Computed values

(110) TiRu3RhAl3 surface (P4mm), 4.2 Å thick by DFT-HSE06 => E_vac − E_F 4.68 eV
TaMoSe3Te, sheet by DFT-HSE06 => conduction band minimum below the vacuum level 5.04 eV
Mo4Co3 (P6/mmm) by r2SCAN+rVV10 => ΔH_f 0.13 eV per atom
InSbSe3, neutral antimony-site vacancy (VSb) in a sheet, supercell of 20 atoms by DFT-r2SCAN (remark: doubtful) => E_vac − E_F 5.77 eV
HfPtGe (Pnma), (001) surface, 7.6 Å film by WC => calculated E_gap 0.00 eV
Y8GeTe3Se3 (R-3m), I substituting for Te, 1 in 6 by optPBE-vdW => N(E) within ~0.4 eV of E_F 0.475 states/eV per atom
Nb2W2Mo3 (C2/m) by DFT-r2SCAN => shortest interatomic contact 2.728 Å
(111) ordered Mg2Si0.25Sn0.75 surface (Pm-3m), 11.5 Å thick by DFT-HSE06 => conduction band minimum below the vacuum level 2.90 eV